Computed values

WC gives a Be_Si center (site 2 of 3) in open-framework elemental silicon (Si24) (4.17% Be) a calculated gap between filled and empty levels of 0.000 eV. DFT-PBEsol predicts that a Ru_In center in indium monoantimonide-I (1 in 16) (remark: doubtful: the moment doesn't fit the electron count, so bands are partly filled on this k-mesh) has a calculated gap between filled and empty levels of 0.000 eV. DFT-HSE06 gives Ca substituting for Te in Te (space group P3121) (3.7% Ca) (remark: doubtful: the k-mesh, or the interpolation on it, may be too coarse) a calculated gap between filled and empty levels of 0.000 eV. HSE06+D3(BJ) gives a Ca_Mo center in 2H-molybdenum(IV) selenide (25% Ca) (remark: doubtful: the step to a band edge, which was taken from another method's bands, may not hold here) a calculated gap between filled and empty levels of 0.000 eV. DFT-HSE06 predicts that Cu substituting for Zn in ZrZn (space group Pm-3m) (1 in 16) has a calculated gap between filled and empty levels of 0.000 eV. BEEF-vdW predicts that an Al_Sn center (next to 3 Ge and 1 Si) in ordered Sn0.125Ge0.4375Si0.4375 (space group Pm) (1 in 4) has a calculated gap between filled and empty levels of 0.000 eV. DFT-PBEsol predicts that a Si_Mg center in MgMoN2 (space group P63/mmc) (1 in 8) has a calculated gap between filled and empty levels of 0.000 eV. vdW-DF-cx gives a Se_P center in In7P3As4 (space group R3) (1 in 6) a calculated gap between filled and empty levels of 0.000 eV. DFT-r2SCAN predicts that a Ti_Cu center in stannite Cu2HgSnSe4 (space group I-42m) (1 in 8) has a calculated gap between filled and empty levels of 0.000 eV. DFT-HSE06 predicts that an In_Sn center (site 2 of 2) in Pb3Sn3Se2Te4 (space group C2/m) (16.7% In) has a calculated gap between filled and empty levels of 0.000 eV. DFT-r2SCAN gives a Cd_i^{×} center in Cd2HgTe3 (space group C2) (24-atom cell) a calculated gap between filled and empty levels of 0.079 eV. vdW-DF-cx gives In substituting for Hg in HgCr2O4 (space group Fd-3m) (1 in 4) (remark: doubtful: the moment doesn't fit the electron count, so bands are partly filled on this k-mesh) a calculated gap between filled and empty levels of 0.000 eV.